Simulation summary

Crystal  System  Method  Remark  Result
GeO₂ (amorphous)  reaction Ge-O + H2O → Ge-OH + H-O of one molecule with one Ge-O bond, at the bond with the most stable TS found  r²SCAN on r²SCAN+rVV10 geometries  barely checked against measurements; a learned potential made the glass; probably about 0.2 eV too low, to judge by coupled cluster on molecules  reaction barrier measured from the molecule's most stable state beside the bond 0.54 eV
chlorinated monoclinic HfO2(-111), with 2.3 terminal Cl and 6.9 bridging Cl per nm²  etch step *HfCl2 + HCl(g) → *HfCl2-Cl + H (on 1 O) (HCl splitting its H-Cl bond), at a site where one Hf atom starts bonded to O at 1.98, O at 2.03, O at 2.06, O at 2.17, O at 2.31, Cl at 2.42, Cl at 2.73 Å, 1.31 nm² cell  RPBE//r²SCAN+rVV10  not checked against measurements; includes the strain of a crowded layer  intrinsic barrier from the adsorbed state 2.97 eV; saddle-point energy relative to the separated reactants 3.01 eV; barrier height for the reverse reaction 0.12 eV; overall energy barrier (largest energy rise from any state to any later state) 3.01 eV
α-cristobalite SiO₂(101) at a single-silanol coverage of 4.9 groups/nm²  etch step (*O)TiF3 + HF(g) + H2O(g) → *OH + H2O(g) + TiF4(g) (HF breaking the last Ti-O back bond, with H2O as the proton's relay; once the site has reacted with 2 HF; Ti in place of the reacting Si atom; the site also has a dative bond to *OH), lateral cell size: 1.63 nm²  r²SCAN+rVV10  this method missed its lab check on barriers; a higher saddle may lie on the way; the saddle covers only a later part of the step  activation barrier (from an intermediate) 0.64 eV; saddle-point energy relative to the separated-reactant asymptote -0.85 eV; overall Ea (max. rise from any state to a later one, incl. desorption) 1.87 eV
a-Al₂O₃ with an OH site density of 7.2 sites/nm²  reaction C2H3O2* + H* → AcOH at a full inhibitor layer of acetic acid (bound by AcOH + OH* → C2H3O2* + H2O; 5.4 per nm²), 1.11 nm² periodic slab model  r²SCAN+rVV10  this method missed its lab check on layers' densities and losses; an unconfirmed saddle; one patch of a glass that a learned potential made; the slab has a lower form  energy barrier 1.75 eV
Ta₂O₅ (amorphous)  reaction Ta-O + H2O → Ta-OH + H-O of one molecule with one Ta-O bond, attack on Ta bonded to 6 O, cleaving one 1.92 Å bond to O that bridges 2 Ta at 143°, site chosen for low product energy  r²SCAN on r²SCAN+rVV10 geometries  barely checked against measurements; a learned potential made the glass; other bonds change too; probably about 0.2 eV too low, to judge by coupled cluster on molecules; the search is unsure in glasses with a metal; includes the molecule's move from another atom, where it may react more easily; the attacked bond doesn't fully break  reaction barrier measured from the molecule's most stable state beside the bond 1.23 eV
clean (110)-oriented InP surface  reaction AsH3(g) → AsH2* + H* (dissociative adsorption; AsH2 goes to the In atom and H to the P atom) at two top atoms that surface each other across a trough (bare In and bare P), computational cell spanning 1.47 nm^2  rev-vdW-DF2//r²SCAN+rVV10  r2SCAN+rVV10 missed its lab check on barriers  barrier height ΔE‡ referenced to the adsorbed reactant state 0.27 eV; saddle-point energy relative to the reactant asymptote -0.26 eV; reverse activation barrier Ea,r 0.40 eV
a-TiO₂ with an OH site density of 4.1 sites/nm²  reaction OH* + aniline → NHPh* + H2O, 1.46 nm² periodic slab model  HSE06-D3(BJ)//r²SCAN+rVV10  r2SCAN+rVV10 missed its lab check on barriers; one patch of a glass that a learned potential made  transition-state energy relative to the adsorbed state 1.08 eV; ΔE‡ relative to the separated reactants -0.37 eV
Si(100)-(2×1), with one H on each dimer atom  reaction Ru(cymene)(chd) → Ru(cymene)* + chd (Ru(cymene)(chd) = (1,3-cyclohexadiene)(p-cymene)ruthenium), 1.18 nm² cell  r²SCAN+rVV10  this method missed its lab check on barriers; a lower path may exist; crowded by its periodic images  transition-state energy relative to the adsorbed state 1.46 eV; ΔE‡ relative to the separated reactants 0.72 eV
Nb(110) bearing 3.3 terrace Br per nm²  etch step *NbBr3 + *Br → NbBr4(g) (the Nb is an adatom, and takes Br from the terrace), in-plane supercell area: 1.23 nm2  rev-vdW-DF2//r²SCAN+rVV10  not checked against measurements; a higher saddle may lie on the way; other bonds change too  reaction barrier 0.53 eV; barrier for the reverse step, starting from the adsorbed products 0.21 eV
hydroxylated wurtzite ZnO(0001), with 5.6 bridging OH per nm²  reaction O-H* + ZrCp(NMe2)3 → O-Zr(C5H5)(NMe2)2* + HNMe2 (first ligand exchange), 1.08 nm² cell  RPBE//r²SCAN+rVV10  r2SCAN+rVV10 missed its lab check on barriers; other bonds change too; the polar slab has an unscreened field  forward reaction barrier from the adsorbed state 0.39 eV; ΔETS with reactants at infinite separation as reference 0.84 eV; ΔE‡_rev (adsorbed products) 0.34 eV; effective energy barrier including the desorption step (largest climb from any state to any later state) 0.84 eV
bare Ru(0001)  reaction thiophene → C4H4S* (with its ring open), 1.01 nm² cell  RPBE//r²SCAN+rVV10  r2SCAN+rVV10 missed its lab check on barriers  transition-state energy relative to the adsorbed state 0.27 eV; ΔE‡ relative to the separated reactants -0.77 eV
amorphous InGaZnO4  reaction Ga-O + H2 → Ga-H + H-O of one molecule with one Ga-O bond, at one 1.89 Å bond picked for a low transition state, with the attacked Ga bonded to 5 O, and the leaving O to 2 Ga and 1 Zn at angles of 96° and 149° to the bond  r²SCAN+rVV10  barely checked against measurements; a learned potential made the glass; other bonds change too; probably about 0.2 eV too low, to judge by coupled cluster on molecules; the search is unsure in glasses with a metal; reducing the cations instead may be far more favourable; includes the molecule's move from another atom, where it may react more easily; the attacked bond doesn't fully break  reaction barrier measured from the molecule's most stable state beside the bond 0.11 eV